Computed values

Calculations on GaAs (space group F-43m) doped with 3.4×10²⁰ cm⁻³ Sb occupying 1.56% of the As sublattice (periodic array of neutral dopants, at the undoped r2SCAN lattice, site symmetry -43m) with DFT-r2SCAN (remark: not checked against measurements) yield a mean nearest-neighbor distance of Sb of 2.584 Å, a displacement of Sb from the lattice site of 0.00 Å and a mean nearest-neighbor distance of the replaced atom in the undoped host of 2.454 Å. Calculations on MgZnO2 (Pmc21) with Sb on 6.25% of the Mg sites (1.3×10²¹ cm⁻³) (ordered alloy, periodic array of neutral dopants, at the undoped r2SCAN lattice, site symmetry m) with DFT-r2SCAN (remark: not checked against measurements; another form is close in energy, and other methods may prefer it) yield a mean nearest-neighbor distance of Sb of 2.192 Å, a shortest nearest-neighbor distance of Sb of 2.022 Å, a longest nearest-neighbor distance of Sb of 2.698 Å, a displacement of Sb from the lattice site of 0.14 Å, a mean nearest-neighbor distance of the replaced atom in the undoped host of 1.964 Å and a mean linear lattice strain if the cell were freed of 0.593 %. With DFT-r2SCAN, we obtain for MgZnO2 (Pmc21) with 12.5% of the Zn sites occupied by Sb (2.6×10²¹ cm⁻³) (ordered alloy, periodic array of neutral dopants, at the undoped r2SCAN lattice, site symmetry m) (remark: not checked against measurements; the host is distorted throughout the cell; another form is close in energy, and other methods may prefer it) a mean nearest-neighbor distance of Sb of 2.234 Å, a shortest nearest-neighbor distance of Sb of 2.220 Å, a longest nearest-neighbor distance of Sb of 2.240 Å, a displacement of Sb from the lattice site of 0.33 Å, a magnetic moment per dopant of 1 μB and a mean nearest-neighbor distance of the replaced atom in the undoped host of 1.982 Å.